We ran r²SCAN+rVV10 on Mg7Zn8AlOF31 (Cm) and found that its bulk modulus is 113 GPa.